lead hafnium zirconium oxide Pb3HfZr2O9 (space group Cmmm) by GGA-PBEsol (remark: doubtful) → conduction-band effective mass 0.29 m0
rock-salt CdTe (space group Fm-3m), -4.5% biaxial strain in the (001) plane, other dimensions held by revPBE → density of states within about 0.2 eV of the Fermi energy 0.373 states/eV per atom, avg. Fermi velocity v_F 6.066 10⁵ m/s
In3P2As (space group P3m1), -0.75% biaxial strain in the (0001) plane by GFN1-xTB (tight binding) → min. optical phonon freq. at Γ (imag. as negative) 28.64 cm-1
tungsten molybdenum sulfide W2MoS6, 2D sheet by GFN1-xTB (tight binding) (remark: doubtful) → direction-averaged hole mass m_h (harmonic mean) 1.157 m0
Y-Mn-Ga compound Y8MnGa3 (space group P63mc) by GGA-PBE → maximum site-projected spin moment 2.120 μ_B
Ti-Ta-W compound TiTaW6 (space group Pmmm), -0.8% biaxial strain in the (001) plane by GGA-PBEsol → average volume per atom 15.7 Å^3/atom
Ba4ICl7 (space group Pm) by r²SCAN+SOC → calculated lowest direct bandgap 4.578 eV
hexagonal close-packed Ru by GGA-PBEsol → density of states within about 0.2 eV of the Fermi energy 0.765 states/eV per atom, avg. Fermi velocity v_F 7.001 10⁵ m/s, melting temperature T_m 2700 K; vs measured: melting point 2310 °C, or 2583 K (cph)